Relaxed structures from a DFT study of a P vacancy near the interface of pseudomorphic In0.5Ga0.5P on GaAs(001)

They can include metastable forms and reference structures, such as a clean host or a free molecule. Learned potentials proposed many of the starting structures, and made any amorphous part.

A periodic cell (As48Ga76In20P47, charge -2, net moment 1 μB), relaxed in r2SCAN:
191
Lattice="11.3359 0 0 0 11.3359 0 0 0 33.8213" pbc="T T T"
Ga 5.659 0.022 0.636
Ga 11.327 0.018 0.641
Ga 2.827 2.855 0.609
Ga 8.494 2.852 0.605
Ga 5.66 5.686 0.641
Ga 11.329 5.687 0.636
Ga 2.825 8.52 0.605
Ga 8.494 8.521 0.607
As 9.928 4.241 2.048
As 4.259 9.91 2.047
As 1.404 1.449 2.051
As 7.072 1.449 2.05
As 4.26 4.242 2.053
As 1.404 7.116 2.05
As 7.072 7.117 2.051
As 9.927 9.908 2.052
Ga 2.831 0.005 3.446
Ga 8.498 0.006 3.446
Ga 2.831 5.674 3.447
Ga 8.499 5.673 3.446
Ga 5.665 2.84 3.488
Ga 11.333 2.84 3.486
Ga 5.664 8.509 3.485
Ga 11.332 8.507 3.487
As 4.249 1.406 4.89
As 9.918 1.407 4.889
As 1.425 4.255 4.89
As 7.093 4.256 4.89
As 4.25 7.075 4.889
As 9.917 7.074 4.89
As 1.425 9.924 4.889
As 7.093 9.924 4.889
Ga 2.837 2.825 6.311
Ga 8.505 2.826 6.31
Ga 0.003 5.66 6.314
Ga 5.67 5.66 6.314
Ga 2.836 8.493 6.309
Ga 8.504 8.494 6.311
Ga 0.003 11.328 6.314
Ga 5.67 11.328 6.313
As 1.426 1.401 7.732
As 7.093 1.402 7.73
As 4.261 4.232 7.732
As 9.929 4.233 7.73
As 1.425 7.07 7.731
As 7.093 7.07 7.732
As 4.261 9.899 7.729
As 9.928 9.902 7.732
Ga 0.008 2.813 9.157
Ga 5.677 2.81 9.158
Ga 2.841 5.646 9.159
Ga 8.511 5.646 9.158
Ga 0.008 8.48 9.158
Ga 5.675 8.481 9.158
Ga 2.844 11.31 9.156
Ga 8.509 11.315 9.159
As 4.27 1.381 10.572
As 9.933 1.391 10.573
As 1.43 4.219 10.574
As 7.1 4.219 10.572
As 4.265 7.058 10.573
As 9.935 7.057 10.573
As 1.431 9.886 10.573
As 7.097 9.889 10.573
Ga 2.848 2.79 11.997
Ga 8.517 2.801 12.009
Ga 0.014 5.633 12.005
Ga 5.681 5.631 11.998
Ga 2.847 8.465 12.009
Ga 8.514 8.468 12.002
Ga 0.015 11.303 11.998
Ga 5.685 11.297 12.011
As 1.44 1.367 13.413
As 7.115 1.368 13.421
As 4.269 4.203 13.401
As 9.935 4.217 13.422
As 1.443 7.031 13.42
As 7.108 7.035 13.41
As 4.263 9.879 13.423
As 9.933 9.888 13.408
Ga 0.02 2.784 14.836
Ga 5.687 2.786 14.83
Ga 5.683 8.44 14.834
Ga 0.017 8.463 14.821
Ga 2.855 5.594 14.859
Ga 8.517 5.625 14.87
Ga 2.85 11.291 14.873
Ga 8.537 11.295 14.878
As 4.294 6.997 16.245
As 9.952 7.061 16.248
As 7.094 9.853 16.238
As 4.278 1.394 16.254
As 9.974 1.386 16.279
As 1.438 4.163 16.267
As 7.101 4.176 16.258
As 1.424 9.845 16.253
Ga 2.858 2.762 17.748
Ga 8.52 2.779 17.716
Ga 0.02 5.609 17.662
Ga 5.691 5.573 17.712
Ga 2.861 8.408 17.655
Ga 8.521 8.464 17.69
Ga 0.071 11.299 17.719
Ga 5.68 11.277 17.664
P 4.207 9.883 18.901
P 7.133 1.302 18.979
P 9.903 4.279 18.995
P 1.49 6.939 18.971
P 7.167 6.956 18.976
P 9.868 9.971 18.975
P 1.59 1.234 19.075
P 4.239 4.219 19.065
In 0.071 2.774 20.419
Ga 2.859 5.62 20.434
Ga 8.529 5.642 20.421
In 11.326 8.447 20.38
In 5.724 8.508 20.398
Ga 8.465 11.285 20.427
In 5.647 2.671 20.607
Ga 3.071 11.213 20.553
P 9.766 1.431 21.794
P 7.229 4.252 21.809
P 4.116 7.116 21.797
P 9.763 7.104 21.817
P 1.504 9.856 21.773
P 1.646 4.152 21.856
P 7.041 10.073 21.863
In 4.837 0.602 22.55
In 0.011 0.014 23.173
In 0.024 5.641 23.185
In 5.668 5.688 23.2
Ga 2.811 8.54 23.231
Ga 8.419 8.611 23.176
Ga 3.072 2.775 23.313
Ga 8.438 2.804 23.259
P 7.005 1.335 24.441
P 4.128 10.122 24.444
P 1.516 1.461 24.626
P 9.773 4.272 24.618
P 1.513 7.108 24.631
P 7.184 7.151 24.611
P 9.768 9.972 24.607
P 4.149 4.355 24.722
Ga 8.4 0.09 25.924
In 5.628 8.671 25.906
Ga 2.807 0.02 25.988
In 5.713 2.83 25.989
In 11.315 2.874 26.037
Ga 8.482 5.716 26.011
In 11.299 8.547 26.014
Ga 2.83 5.758 26.072
P 4.117 1.446 27.429
P 9.746 1.445 27.425
P 7.19 4.298 27.448
P 4.143 7.214 27.426
P 1.508 9.966 27.447
P 7.181 9.987 27.424
P 1.524 4.304 27.463
P 9.783 7.113 27.455
Ga 2.829 2.863 28.828
Ga 8.487 2.877 28.835
In 5.647 5.737 28.838
Ga 8.47 8.549 28.817
Ga 2.818 8.565 28.845
In 5.645 0.044 28.866
In 11.298 0.048 28.855
In 11.319 5.705 28.89
P 1.53 1.47 30.281
P 7.201 1.475 30.289
P 4.115 4.278 30.269
P 9.776 4.259 30.299
P 1.541 7.147 30.291
P 7.202 7.144 30.284
P 4.108 9.944 30.302
P 9.768 9.931 30.28
Ga 2.816 0.038 31.682
Ga 8.486 0.03 31.675
In 5.652 2.875 31.708
In 11.327 2.86 31.72
Ga 2.825 5.697 31.674
Ga 8.486 5.701 31.677
In 5.653 8.532 31.717
In 11.319 8.536 31.712
P 9.85 1.349 33.137
P 4.182 1.361 33.135
P 1.474 4.362 33.136
P 7.137 4.364 33.138
P 4.183 7.018 33.138
P 9.851 7.021 33.136
P 1.468 10.031 33.138
P 7.137 10.03 33.137

A periodic cell (As48Ga76In20P47, charge -1), relaxed in r2SCAN:
191
Lattice="11.3359 0 0 0 11.3359 0 0 0 33.8213" pbc="T T T"
Ga 5.674 0.004 0.634
Ga 2.838 2.832 0.602
Ga 8.506 2.835 0.607
Ga 0.005 5.668 0.636
Ga 5.672 5.669 0.64
Ga 2.838 8.501 0.608
Ga 8.507 8.502 0.604
Ga 0.004 11.335 0.64
As 1.41 1.439 2.047
As 7.077 1.439 2.049
As 4.264 4.229 2.047
As 9.934 4.232 2.047
As 1.409 7.106 2.049
As 7.078 7.108 2.048
As 4.266 9.901 2.046
As 9.932 9.898 2.049
Ga 2.837 0.001 3.447
Ga 8.503 0 3.449
Ga 2.836 5.667 3.448
Ga 8.504 5.669 3.447
Ga 0.003 2.834 3.488
Ga 5.669 2.834 3.488
Ga 0.002 8.502 3.489
Ga 5.67 8.504 3.487
As 4.246 1.41 4.892
As 9.915 1.411 4.892
As 1.423 4.259 4.892
As 7.09 4.26 4.891
As 4.247 7.079 4.892
As 9.915 7.078 4.892
As 1.423 9.928 4.891
As 7.09 9.928 4.893
Ga 0 0 6.317
Ga 5.666 0.001 6.318
Ga 2.834 2.834 6.315
Ga 8.501 2.835 6.314
Ga -0.001 5.669 6.317
Ga 5.668 5.667 6.318
Ga 2.833 8.504 6.314
Ga 8.501 8.502 6.314
As 1.414 1.42 7.737
As 7.082 1.419 7.737
As 4.251 4.248 7.739
As 9.916 4.252 7.737
As 1.414 7.088 7.737
As 7.083 7.087 7.737
As 4.248 9.921 7.739
As 9.918 9.918 7.737
Ga 2.829 0.004 9.167
Ga 8.498 0 9.163
Ga 5.665 2.831 9.168
Ga 11.332 2.836 9.162
Ga 2.831 5.669 9.162
Ga 8.499 5.669 9.166
Ga 5.665 8.502 9.162
Ga 11.333 8.502 9.165
As 4.246 1.419 10.592
As 9.914 1.421 10.58
As 1.41 4.252 10.581
As 7.08 4.251 10.585
As 4.247 7.088 10.581
As 9.915 7.088 10.588
As 1.411 9.919 10.585
As 7.08 9.917 10.582
Ga 11.328 0.004 12.008
Ga 2.827 2.845 12.016
Ga 8.497 2.833 12.013
Ga 5.66 5.669 12.009
Ga 11.333 5.668 12.012
Ga 2.831 8.504 12.013
Ga 8.495 8.504 12.017
Ga 5.66 11.324 12.015
As 1.42 1.409 13.423
As 7.073 1.412 13.422
As 4.231 4.279 13.436
As 9.914 4.255 13.43
As 1.42 7.081 13.429
As 7.079 7.077 13.43
As 4.246 9.907 13.443
As 9.901 9.936 13.43
Ga 0.006 2.832 14.838
Ga 5.644 2.833 14.828
Ga 11.334 8.511 14.826
Ga 2.837 0.003 14.873
Ga 8.475 0.004 14.879
Ga 2.831 5.697 14.908
Ga 8.49 5.664 14.87
Ga 5.656 8.47 14.872
As 9.922 7.113 16.244
As 4.253 1.439 16.271
As 9.913 1.444 16.254
As 1.421 4.226 16.275
As 7.046 4.23 16.253
As 1.415 9.899 16.26
As 7.038 9.907 16.28
As 4.257 7.1 16.36
Ga 0.004 5.682 17.646
Ga 11.328 11.333 17.645
Ga 5.633 0.007 17.723
Ga 2.842 2.829 17.745
Ga 8.467 2.84 17.688
Ga 8.478 8.495 17.685
Ga 5.648 5.58 17.761
Ga 2.851 8.592 17.788
P 9.81 4.382 18.934
P 7.143 1.336 18.989
P 1.419 1.356 18.972
P 1.502 6.987 18.973
P 7.103 7.02 18.99
P 9.876 9.978 18.951
P 4.263 4.154 19.157
P 4.115 10.181 19.15
In 11.258 2.871 20.327
Ga 2.857 5.624 20.403
Ga 8.475 5.69 20.41
In 0.008 8.481 20.373
In 5.628 8.558 20.388
Ga 8.519 11.311 20.377
Ga 2.693 0.341 20.751
In 5.679 2.505 20.764
P 1.523 4.203 21.748
P 9.782 1.43 21.794
P 7.239 4.24 21.801
P 4.118 7.095 21.795
P 9.787 7.1 21.797
P 1.496 9.898 21.814
P 7.214 9.927 21.797
Ga 2.72 2.407 22.8
In 5.695 0.386 22.861
Ga 8.532 2.868 23.24
In 5.626 5.602 23.198
In 0.035 5.675 23.187
Ga 8.466 8.488 23.22
Ga 2.864 8.556 23.2
In 11.263 11.281 23.224
P 4.039 4.053 24.424
P 4.222 10.11 24.422
P 1.501 1.372 24.59
P 7.235 1.429 24.622
P 9.835 4.285 24.634
P 1.583 7.096 24.598
P 7.164 7.062 24.606
P 9.759 9.871 24.655
Ga 2.873 5.579 25.912
In 5.653 8.604 25.921
In 0.025 2.841 26.024
In 5.642 2.852 25.966
Ga 8.492 5.679 26.026
In 0.023 8.478 26.033
Ga 2.864 11.334 25.957
Ga 8.492 11.334 26.036
P 4.15 7.084 27.335
P 4.14 1.409 27.423
P 9.819 1.407 27.443
P 1.565 4.262 27.432
P 7.187 4.254 27.427
P 1.568 9.929 27.414
P 7.188 9.929 27.449
P 9.806 7.071 27.454
Ga 2.853 2.829 28.826
Ga 8.5 2.833 28.823
In 5.67 5.705 28.835
Ga 2.851 8.475 28.791
Ga 8.502 8.505 28.835
In 5.658 0.007 28.881
In 0.015 5.657 28.875
In 0.029 11.334 28.867
P 1.563 1.442 30.282
P 7.218 1.442 30.28
P 4.136 4.247 30.26
P 9.792 4.221 30.276
P 1.562 7.108 30.269
P 7.218 7.11 30.28
P 4.119 9.878 30.269
P 9.801 9.9 30.273
Ga 8.51 0.002 31.672
In 0.005 2.83 31.716
In 5.673 2.848 31.709
Ga 2.843 5.667 31.67
Ga 8.507 5.667 31.672
In 0.01 8.501 31.709
In 5.671 8.503 31.718
Ga 2.841 11.326 31.672
P 4.198 1.33 33.121
P 9.863 1.328 33.133
P 1.484 4.34 33.126
P 7.152 4.342 33.132
P 4.194 6.996 33.132
P 9.865 6.997 33.126
P 1.482 10.006 33.132
P 7.153 10.009 33.128

A periodic cell (As48Ga76In20P47, charge -1), relaxed in r2SCAN:
191
Lattice="11.3359 0 0 0 11.3359 0 0 0 33.8213" pbc="T T T"
Ga 8.506 2.848 0.616
Ga 2.842 2.851 0.622
Ga 5.673 5.681 0.65
Ga 2.838 8.518 0.616
Ga 8.508 8.517 0.62
Ga 0.006 0.013 0.651
Ga 5.674 0.019 0.651
Ga 0.006 5.683 0.651
As 1.412 1.449 2.056
As 7.08 1.45 2.057
As 4.269 4.242 2.059
As 9.935 4.24 2.054
As 1.412 7.118 2.056
As 7.079 7.116 2.056
As 4.267 9.909 2.054
As 9.937 9.908 2.057
Ga 2.834 0.004 3.452
Ga 8.503 0.004 3.451
Ga 0 2.838 3.492
Ga 5.669 2.838 3.494
Ga 2.835 5.673 3.452
Ga 8.502 5.671 3.452
Ga 0.001 8.506 3.493
Ga 5.668 8.506 3.491
As 4.248 1.409 4.891
As 9.915 1.409 4.892
As 1.423 4.259 4.89
As 7.091 4.258 4.893
As 4.248 7.077 4.892
As 9.915 7.077 4.891
As 1.423 9.926 4.892
As 7.091 9.926 4.89
Ga 2.83 2.828 6.309
Ga 8.498 2.826 6.312
Ga 5.664 5.66 6.315
Ga 11.333 5.661 6.313
Ga 2.83 8.494 6.31
Ga 8.498 8.495 6.309
Ga 5.665 11.328 6.312
Ga 11.331 11.329 6.314
As 1.413 1.408 7.727
As 7.08 1.405 7.73
As 4.247 4.237 7.731
As 9.917 4.238 7.728
As 1.413 7.075 7.73
As 7.081 7.076 7.728
As 4.25 9.906 7.726
As 9.916 9.906 7.73
Ga 8.494 5.651 9.148
Ga 2.827 11.318 9.146
Ga 5.656 2.811 9.154
Ga 11.328 2.817 9.15
Ga 2.825 5.649 9.154
Ga 5.66 8.485 9.15
Ga 11.328 8.484 9.152
Ga 8.493 11.318 9.154
As 4.239 1.389 10.57
As 9.913 1.399 10.566
As 1.408 4.225 10.569
As 7.076 4.226 10.56
As 4.245 7.066 10.566
As 9.911 7.064 10.566
As 1.413 9.898 10.562
As 7.074 9.895 10.569
Ga 2.817 2.799 11.996
Ga 8.487 2.808 11.989
Ga 5.657 5.636 11.983
Ga 11.322 5.639 11.99
Ga 2.824 8.478 11.991
Ga 8.488 8.472 11.993
Ga 5.651 11.301 11.998
Ga 11.33 11.311 11.985
As 1.402 1.378 13.417
As 7.074 1.382 13.399
As 4.239 4.219 13.394
As 9.894 4.23 13.405
As 7.08 7.036 13.402
As 1.411 7.05 13.396
As 4.235 9.883 13.421
As 9.909 9.897 13.392
Ga 5.654 2.799 14.815
Ga 11.297 2.797 14.819
Ga 2.82 5.625 14.828
Ga 5.652 8.434 14.822
Ga 11.321 8.468 14.803
Ga 8.491 11.301 14.831
Ga 8.484 5.631 14.864
Ga 2.82 11.301 14.862
As 4.252 1.406 16.24
As 9.874 1.409 16.25
As 1.371 4.218 16.216
As 4.258 7.003 16.25
As 9.919 7.073 16.243
As 7.09 9.837 16.207
As 1.383 9.851 16.239
As 7.061 4.19 16.259
Ga 2.792 2.83 17.646
Ga 2.818 8.416 17.647
Ga 5.696 11.271 17.601
Ga 11.294 11.299 17.633
Ga 8.449 2.795 17.739
Ga 5.654 5.573 17.721
Ga 11.31 5.636 17.666
Ga 8.493 8.455 17.697
P 1.441 1.315 18.895
P 4.208 9.91 18.851
P 7.061 1.291 19.005
P 4.175 4.204 19.041
P 9.854 4.297 19
P 1.464 6.953 18.986
P 7.124 6.966 18.997
P 9.837 9.976 18.983
Ga 3.097 0.182 20.204
In 0.042 2.803 20.398
Ga 2.842 5.611 20.42
Ga 8.429 5.579 20.444
In 0.055 8.543 20.396
In 5.672 8.531 20.394
Ga 8.452 11.319 20.414
In 5.117 2.23 20.496
P 7.032 4.037 21.682
P 1.695 10.046 21.689
P 9.779 1.428 21.792
P 4.125 7.092 21.79
P 9.771 7.11 21.784
P 1.677 4.11 21.859
P 7.061 10.059 21.872
In 0.068 0.023 23.14
In 5.376 0.476 23.138
In 5.71 5.626 23.14
Ga 8.451 2.864 23.18
In 0.052 5.654 23.167
Ga 2.855 8.576 23.164
Ga 8.46 8.577 23.202
Ga 3.124 2.753 23.353
P 1.577 1.435 24.625
P 7.211 1.454 24.641
P 9.799 4.276 24.585
P 1.556 7.138 24.585
P 7.204 7.102 24.588
P 4.147 10.033 24.555
P 9.831 9.963 24.589
P 4.193 4.351 24.722
Ga 2.831 0.007 26.044
Ga 8.527 0.035 26.013
In 0.017 2.878 26.01
Ga 8.522 5.707 26.009
In 0.007 8.53 26.017
In 5.686 8.582 25.965
In 5.724 2.885 26.089
Ga 2.849 5.762 26.055
P 1.546 4.308 27.447
P 7.223 9.959 27.44
P 4.147 1.435 27.457
P 9.826 1.448 27.451
P 7.245 4.321 27.489
P 9.817 7.107 27.451
P 4.162 7.174 27.452
P 1.532 9.947 27.469
Ga 2.846 2.868 28.84
Ga 8.512 8.531 28.843
In 0.009 0.037 28.899
In 5.684 0.027 28.888
Ga 8.531 2.869 28.859
In 0.01 5.697 28.898
In 5.677 5.729 28.887
Ga 2.847 8.548 28.867
P 1.563 1.475 30.298
P 7.233 1.468 30.295
P 4.134 4.266 30.284
P 9.809 4.256 30.313
P 1.562 7.137 30.301
P 7.231 7.146 30.305
P 4.136 9.934 30.31
P 9.797 9.922 30.296
Ga 2.845 0.033 31.697
Ga 8.51 0.022 31.693
In 0.014 2.855 31.743
In 5.675 2.861 31.722
Ga 2.843 5.691 31.692
Ga 8.51 5.693 31.696
In 0.007 8.525 31.734
In 5.676 8.528 31.742
P 9.867 1.345 33.146
P 4.202 1.356 33.146
P 1.491 4.36 33.149
P 7.153 4.358 33.143
P 4.199 7.014 33.146
P 9.867 7.017 33.147
P 1.487 10.03 33.143
P 7.156 10.03 33.15

A periodic cell (As48Ga76In20P47, net moment 1 μB), relaxed in r2SCAN:
191
Lattice="11.3359 0 0 0 11.3359 0 0 0 33.8213" pbc="T T T"
Ga 5.67 0.02 0.646
Ga 8.503 2.85 0.618
Ga 2.836 2.853 0.618
Ga 0.002 5.685 0.648
Ga 2.834 8.519 0.618
Ga 8.504 8.519 0.617
Ga 0.001 0.015 0.652
Ga 5.669 5.684 0.652
As 4.267 9.911 2.05
As 7.077 1.45 2.054
As 1.41 1.45 2.052
As 4.266 4.241 2.055
As 9.935 4.241 2.051
As 1.41 7.117 2.053
As 7.078 7.117 2.053
As 9.934 9.908 2.054
Ga 2.835 0.005 3.45
Ga 8.502 0.005 3.451
Ga 0 2.839 3.492
Ga 5.668 2.838 3.493
Ga 2.834 5.673 3.452
Ga 8.503 5.673 3.451
Ga 0 8.506 3.492
Ga 5.668 8.508 3.491
As 4.249 1.408 4.89
As 9.917 1.408 4.89
As 1.425 4.258 4.89
As 7.093 4.257 4.89
As 4.25 7.076 4.89
As 9.917 7.076 4.89
As 1.425 9.926 4.889
As 7.093 9.925 4.89
Ga 2.834 2.826 6.31
Ga 8.501 2.826 6.31
Ga 0 5.661 6.312
Ga 5.667 5.659 6.314
Ga 2.833 8.494 6.308
Ga 8.502 8.494 6.309
Ga -0.001 11.328 6.312
Ga 5.668 11.328 6.312
As 1.419 1.405 7.729
As 7.086 1.405 7.73
As 4.254 4.234 7.732
As 9.922 4.237 7.728
As 1.419 7.073 7.73
As 7.087 7.073 7.729
As 4.254 9.903 7.727
As 9.922 9.904 7.73
Ga 11.334 2.815 9.148
Ga 8.502 5.648 9.15
Ga 5.667 8.482 9.148
Ga 2.833 11.314 9.149
Ga 5.666 2.81 9.155
Ga 2.832 5.648 9.151
Ga -0.001 8.482 9.152
Ga 8.5 11.316 9.151
As 4.251 1.385 10.573
As 9.921 1.395 10.567
As 1.416 4.223 10.568
As 7.088 4.224 10.568
As 4.254 7.062 10.567
As 9.921 7.061 10.57
As 1.42 9.892 10.569
As 7.085 9.891 10.568
Ga 2.828 2.798 11.989
Ga 8.502 2.804 11.992
Ga 5.666 5.636 11.984
Ga 11.334 5.635 11.99
Ga 2.834 8.47 11.992
Ga 8.498 8.471 11.991
Ga -0.001 11.308 11.984
Ga 5.665 11.294 11.996
As 1.416 1.374 13.412
As 7.088 1.374 13.403
As 4.247 4.217 13.396
As 9.915 4.222 13.414
As 1.426 7.039 13.407
As 7.09 7.037 13.407
As 4.25 9.874 13.424
As 9.914 9.895 13.4
Ga 5.662 2.792 14.802
Ga 11.328 2.791 14.822
Ga 2.835 5.614 14.842
Ga 5.664 8.43 14.831
Ga 11.334 8.466 14.795
Ga 2.835 11.298 14.847
Ga 8.501 11.298 14.842
Ga 8.496 5.627 14.854
As 4.26 1.403 16.24
As 7.067 4.179 16.246
As 9.935 7.067 16.234
As 1.406 9.852 16.232
As 7.075 9.855 16.231
As 9.909 1.402 16.257
As 1.417 4.181 16.25
As 4.273 6.995 16.272
Ga 0.001 5.622 17.635
Ga 2.836 8.433 17.644
Ga 0.004 11.296 17.634
Ga 5.672 11.296 17.631
Ga 2.841 2.788 17.703
Ga 8.466 2.792 17.706
Ga 5.663 5.538 17.722
Ga 8.499 8.457 17.663
P 4.195 9.934 18.908
P 9.863 9.965 18.948
P 1.489 1.279 18.971
P 7.083 1.306 19.005
P 9.863 4.301 18.968
P 1.483 6.947 18.96
P 7.14 6.951 18.962
P 4.227 4.152 19.118
In 5.684 8.489 20.35
In 11.328 2.771 20.359
Ga 2.875 5.643 20.393
Ga 8.487 5.627 20.4
In 0.01 8.475 20.357
Ga 2.922 11.303 20.387
Ga 8.488 11.297 20.365
In 5.532 2.497 20.713
P 9.75 1.429 21.786
P 1.536 4.229 21.78
P 7.183 4.192 21.773
P 4.118 7.114 21.789
P 9.751 7.118 21.778
P 1.548 9.907 21.76
P 7.151 9.959 21.793
In 5.507 0.366 22.821
In 11.327 0.007 23.14
Ga 8.484 2.863 23.234
In 5.704 5.698 23.153
In 11.318 5.725 23.196
Ga 2.844 8.56 23.203
Ga 8.47 8.557 23.21
Ga 2.644 3.125 23.487
P 4.174 10.11 24.451
P 1.524 1.433 24.608
P 7.152 1.416 24.561
P 9.801 4.29 24.621
P 1.547 7.133 24.613
P 7.195 7.127 24.616
P 9.802 9.954 24.611
P 4.184 4.351 24.692
In 5.659 8.645 25.936
Ga 2.875 0.035 26.008
Ga 8.475 0.039 25.995
Ga 8.499 5.713 26.034
In 11.334 8.541 26.039
In 5.705 2.833 26.054
In 11.323 2.887 26.062
Ga 2.831 5.766 26.079
P 9.789 1.434 27.44
P 4.164 7.194 27.422
P 1.549 9.978 27.43
P 7.2 9.972 27.441
P 4.137 1.442 27.459
P 1.543 4.308 27.46
P 7.206 4.302 27.457
P 9.806 7.111 27.456
Ga 8.497 8.538 28.844
In 0.005 0.038 28.886
In 5.672 0.032 28.904
Ga 2.84 2.872 28.858
Ga 8.506 2.871 28.853
In 5.668 5.735 28.873
In 11.334 5.705 28.911
Ga 2.838 8.559 28.85
P 1.55 1.475 30.292
P 7.222 1.475 30.294
P 4.131 4.276 30.278
P 9.792 4.254 30.299
P 1.558 7.15 30.287
P 7.22 7.145 30.293
P 4.125 9.931 30.303
P 9.793 9.926 30.282
Ga 2.834 0.031 31.697
Ga 8.507 0.026 31.69
In 0.002 2.858 31.742
In 5.669 2.871 31.728
Ga 2.837 5.699 31.689
Ga 8.501 5.695 31.693
In 0 8.531 31.733
In 5.669 8.528 31.741
P 9.862 1.346 33.143
P 4.195 1.357 33.137
P 1.485 4.364 33.138
P 7.15 4.363 33.142
P 4.193 7.016 33.143
P 9.863 7.018 33.138
P 1.481 10.031 33.141
P 7.152 10.031 33.139

A periodic cell (As48Ga76In20P47, charge +1), relaxed in r2SCAN:
191
Lattice="11.3359 0 0 0 11.3359 0 0 0 33.8213" pbc="T T T"
Ga 5.668 0.016 0.644
Ga 2.834 2.85 0.616
Ga 8.501 2.846 0.616
Ga 0 5.681 0.646
Ga 2.833 8.515 0.615
Ga 8.502 8.515 0.615
Ga -0.001 0.011 0.65
Ga 5.667 5.68 0.65
As 1.408 1.447 2.048
As 7.075 1.446 2.049
As 9.933 4.237 2.047
As 1.408 7.114 2.048
As 7.076 7.114 2.048
As 4.265 9.907 2.045
As 9.932 9.904 2.049
As 4.264 4.237 2.05
Ga 2.833 0.002 3.443
Ga 8.5 0.002 3.445
Ga 2.833 5.67 3.445
Ga 8.501 5.67 3.444
Ga 5.667 2.836 3.486
Ga 11.335 2.836 3.486
Ga 5.667 8.505 3.485
Ga 11.335 8.503 3.486
As 4.248 1.405 4.883
As 9.915 1.405 4.883
As 1.423 4.255 4.883
As 7.091 4.255 4.883
As 4.248 7.074 4.883
As 9.915 7.073 4.883
As 1.424 9.923 4.882
As 7.091 9.923 4.883
Ga 2.833 2.824 6.299
Ga 8.499 2.824 6.299
Ga 5.666 5.657 6.303
Ga 11.334 5.659 6.302
Ga 2.832 8.492 6.298
Ga 8.5 8.492 6.298
Ga 5.666 11.327 6.302
Ga 11.334 11.326 6.302
As 1.418 1.403 7.72
As 7.084 1.403 7.721
As 4.253 4.232 7.722
As 9.92 4.235 7.719
As 1.417 7.071 7.72
As 7.085 7.071 7.719
As 4.252 9.903 7.718
As 9.921 9.902 7.72
Ga 5.666 2.81 9.14
Ga 11.334 2.814 9.133
Ga 2.831 5.647 9.135
Ga 8.5 5.647 9.135
Ga 5.665 8.481 9.133
Ga 11.333 8.48 9.137
Ga 2.831 11.314 9.135
Ga 8.499 11.315 9.135
As 4.251 1.385 10.562
As 9.92 1.394 10.554
As 1.415 4.223 10.556
As 7.086 4.223 10.558
As 4.252 7.062 10.554
As 9.919 7.059 10.559
As 1.417 9.891 10.557
As 7.083 9.89 10.556
Ga 2.828 2.8 11.971
Ga 8.503 2.803 11.973
Ga 5.665 5.639 11.965
Ga 11.331 5.633 11.971
Ga 2.832 8.468 11.972
Ga 8.495 8.469 11.972
Ga 5.665 11.294 11.976
Ga 11.332 11.306 11.964
As 1.415 1.373 13.395
As 7.09 1.373 13.389
As 4.246 4.222 13.384
As 9.914 4.221 13.402
As 1.423 7.038 13.392
As 7.088 7.038 13.396
As 4.248 9.873 13.406
As 9.912 9.893 13.387
Ga 5.67 2.8 14.777
Ga 11.332 2.792 14.797
Ga 2.829 5.615 14.821
Ga 8.495 5.626 14.833
Ga 5.662 8.436 14.807
Ga 11.327 8.458 14.772
Ga 2.833 11.296 14.817
Ga 8.496 11.293 14.82
As 4.26 1.404 16.21
As 9.904 1.406 16.234
As 1.412 4.182 16.239
As 7.069 4.181 16.235
As 9.931 7.064 16.222
As 1.405 9.848 16.21
As 7.071 9.853 16.222
As 4.277 6.994 16.254
Ga 11.33 5.621 17.62
Ga 2.819 8.406 17.607
Ga 8.493 8.449 17.646
Ga 5.691 11.332 17.596
Ga 11.306 11.275 17.586
Ga 2.873 2.808 17.662
Ga 8.469 2.795 17.69
Ga 5.665 5.54 17.708
P 1.453 1.32 18.923
P 4.234 9.914 18.878
P 9.856 9.959 18.937
P 7.093 1.311 18.996
P 9.861 4.299 18.959
P 1.481 6.94 18.954
P 7.135 6.951 18.956
P 4.233 4.154 19.107
Ga 2.607 11.015 20.082
In 11.307 8.437 20.337
In 11.305 2.788 20.385
Ga 2.872 5.631 20.384
Ga 8.472 5.611 20.388
In 5.698 8.469 20.38
Ga 8.484 11.291 20.355
In 5.533 2.492 20.695
P 9.734 1.425 21.782
P 1.54 4.224 21.78
P 7.166 4.176 21.777
P 4.117 7.095 21.784
P 9.74 7.096 21.785
P 1.52 9.888 21.784
P 7.164 9.953 21.795
In 5.544 0.342 22.869
In 11.303 0.035 23.162
Ga 8.483 2.866 23.24
In 5.701 5.689 23.168
In 11.321 5.715 23.204
Ga 2.874 8.534 23.214
Ga 8.472 8.546 23.218
Ga 2.641 3.12 23.495
P 4.176 10.098 24.456
P 1.526 1.429 24.612
P 7.156 1.426 24.57
P 9.802 4.284 24.622
P 1.545 7.133 24.609
P 7.195 7.12 24.616
P 9.803 9.944 24.61
P 4.179 4.344 24.694
Ga 2.872 0.026 26.019
Ga 8.474 0.027 26.002
Ga 8.499 5.707 26.041
In 5.659 8.629 25.952
In 5.697 2.834 26.072
In 11.32 2.882 26.074
Ga 2.828 5.761 26.084
In -0.001 8.536 26.052
P 9.784 1.426 27.437
P 4.16 7.184 27.424
P 1.548 9.973 27.433
P 7.197 9.967 27.44
P 4.133 1.434 27.46
P 1.54 4.305 27.459
P 7.206 4.3 27.458
P 9.805 7.104 27.456
Ga 8.497 8.533 28.849
In 0.001 0.033 28.893
In 5.671 0.026 28.912
Ga 2.836 2.867 28.863
Ga 8.503 2.865 28.858
In 5.665 5.729 28.883
In 11.332 5.7 28.919
Ga 2.837 8.553 28.858
P 1.546 1.471 30.289
P 7.22 1.47 30.293
P 9.79 4.247 30.297
P 4.128 4.269 30.276
P 1.556 7.145 30.287
P 7.218 7.142 30.292
P 4.123 9.925 30.302
P 9.791 9.92 30.281
Ga 2.831 0.027 31.697
Ga 8.505 0.021 31.692
In -0.001 2.854 31.746
In 5.666 2.866 31.732
Ga 2.835 5.694 31.691
Ga 8.499 5.69 31.694
In 5.667 8.523 31.745
In 11.334 8.526 31.736
P 9.859 1.342 33.14
P 4.192 1.352 33.133
P 1.483 4.361 33.135
P 7.148 4.359 33.139
P 4.191 7.011 33.14
P 9.86 7.013 33.135
P 1.479 10.027 33.138
P 7.151 10.027 33.137
